1. gallium(III) nitride, boron–manganese defect pair (BGa–MnGa), charge +1, spin 3/2, about C1 symmetry, nucleus: B with 4 N at 1.65 to 1.67 Å, part of the defect, 3.15 Å from the atom with the most spin: HSE06 (remark: in a test radical the isotropic part was over 25% off the all-electron value) isotropic ¹¹B hyperfine coupling constant 5.21 MHz, axial part b of the boron-11 hyperfine tensor (where A∥ = a + 2b) 1.01 MHz
2. hexagonal boron nitride, aluminum–carbon defect pair (AlB–CB), at the measured lattice, charge 0, spin 1/2, about C1 symmetry, nucleus: B with 3 N at 1.43 to 1.44 Å, 2.47 Å from the atom with the most spin: r²SCAN on HSE06 geometries (remark: in a test radical the isotropic part was over 25% off the all-electron value) isotropic ¹¹B hyperfine coupling constant 4.37 MHz, axial part b of the boron-11 hyperfine tensor (where A∥ = a + 2b) 1.96 MHz
3. magnesia, boron–fluorine defect pair (BMg–FO), charge +1, spin 1/2, about Cs symmetry, nucleus: B with 3 O at 1.51 to 1.53 Å and 3 Mg at 2.53 to 2.54 Å, part of the defect and with the most spin: r²SCAN on HSE06 geometries (remark: in a test radical the isotropic part was over 25% off the all-electron value) isotropic ¹¹B hyperfine coupling constant 637 MHz, axial part b of the boron-11 hyperfine tensor (where A∥ = a + 2b) 37.4 MHz